First-principles data

A surface Si atom (bonded to H, 4 Ni and Si, and to Al of the adsorbate; 0.1 Å below the adsorbate-free surface's top heavy atom) beside intact adsorbed AlH3(NMe3) on pristine NiSi(010) in the Pnma setting with b as the smallest lattice parameter (coverage = 0.89/nm2) was studied in r2SCAN+rVV10 (remark: the thin slab distorts; the surface is metastable, as it has a lower form; at best metastable, as a reacted form is lower), where its interatomic distance between bonded Si and H atoms equals 1.64 Å, its shortest Si-Ni bond distance equals 2.23 Å, its largest bond length d(Si–Ni) equals 2.62 Å, its bond distance R(Si–Si) equals 2.44 Å and its r(Si_surf–Al_ads) equals 2.65 Å.

A Si atom (bonded to H and 3 N) of intact adsorbed SiH(NMe2)3 on Ru(0001) slab with an ordered (2×2) overlayer of O adatoms in threefold hcp positions (¼ monolayer) (coverage = 0.99/nm2) was studied in r2SCAN+rVV10 (remark: at best metastable, as a reacted form is lower), where its interatomic distance between bonded Si and H atoms equals 1.68 Å, its interatomic distance between bonded Si and N atoms equals 1.70 Å and its height above the topmost non-hydrogen atom of the adsorbate-free surface equals 1.9 Å.